First-principles data

[r²SCAN] LaSeF (space group R-3m): ΔHf = -3.27 eV atom⁻¹
[LAK] Ti2GaO (space group R3m) (remark: doubtful: it includes the strain energy of another functional's geometry): ΔHf = -1.53 eV atom⁻¹
[PET-OMAD-S (machine-learned potential)] ScTa2Ru3 (space group No. 123): ΔHf = -0.51 eV atom⁻¹
[r²SCAN] BaIrSiO6 (space group P312): ΔHf = -2.03 eV atom⁻¹
[PBEsol] LuAuOS (space group Cmme): ΔHf = -1.91 eV atom⁻¹
[PBEsol] MnFeZnAl3 (space group No. 139): ΔHf = -0.18 eV atom⁻¹
[MS0] As2Se5 (space group Fdd2) (remark: doubtful: it includes the strain energy of another functional's geometry): ΔHf = -0.07 eV atom⁻¹
[PBEsol] RbKAuP (space group No. 11): ΔHf = -0.46 eV atom⁻¹
[vdW-DF-cx] Al4N3P (space group No. 215): ΔHf = -1.14 eV atom⁻¹
[HSE06] In4SbAs5 (space group Imm2): ΔHf = -0.16 eV atom⁻¹
[RPA@r²SCAN] MgLiCuZn (space group F-43m): ΔHf = -0.05 eV atom⁻¹
[r²SCAN] CuAu3Sb8 (space group No. 12): ΔHf = -0.01 eV atom⁻¹
[LDA] WMoS3Te (space group No. 156) (remark: doubtful: it includes the strain energy of another functional's geometry): ΔHf = -0.78 eV atom⁻¹
[HSE06] ScZrNi2 (space group No. 225) (remark: doubtful: it includes the strain energy of another functional's geometry): ΔHf = -0.41 eV atom⁻¹
[MACE-MPA-0 (machine-learned potential)] KAgZn3O4 (space group No. 8): ΔHf = -1.26 eV atom⁻¹
[r²SCAN] Na2BaSnO4 (space group No. 121): ΔHf = -2.07 eV atom⁻¹
[LDA] MgAl2Te4 (space group No. 166) (remark: doubtful: it includes the strain energy of another functional's geometry): ΔHf = -0.51 eV atom⁻¹
[r²SCAN+D3(BJ)-ATM] Cs2BiOF5 (space group I4mm): ΔHf = -2.37 eV atom⁻¹
[r²SCAN+D3(BJ)-ATM] Ca2CdTeO6 (space group No. 146): ΔHf = -2.20 eV atom⁻¹
[HSE06] Al5Ga (space group Cmmm) (remark: doubtful: it includes the strain energy of another functional's geometry): ΔHf = 0.02 eV atom⁻¹
[vdW-DF-cx] K2Pt3Se4 (space group No. 69): ΔHf = -0.61 eV atom⁻¹
[LDA] HfTi2Te6 (space group No. 162): ΔHf = -0.75 eV atom⁻¹
[LDA] Rh2PdAl (space group No. 139): ΔHf = -0.44 eV atom⁻¹
[HSE06] TiNbRu3Ag (space group No. 38): ΔHf = -0.28 eV atom⁻¹
[SG4] Ti6ZnTe2 (space group No. 189): ΔHf = -0.44 eV atom⁻¹
[BEEF-vdW] MgCdPb2P4 (space group No. 82): ΔHf = -0.01 eV atom⁻¹
[HSE06] Nb4SiCN2 (space group No. 25): ΔHf = -0.47 eV atom⁻¹
[r²SCAN] LuO2 (space group C2/m): ΔHf = -3.21 eV atom⁻¹
[RPA@r²SCAN] AuPO4 (space group No. 82): ΔHf = -1.28 eV atom⁻¹
[r²SCAN+rVV10] NiCuAl (space group No. 44): ΔHf = -0.34 eV atom⁻¹
[r²SCAN] LaCuOTe (space group No. 129): ΔHf = -2.08 eV atom⁻¹
[HSE06] Sc2AlSiGe (space group Imm2): ΔHf = -0.74 eV atom⁻¹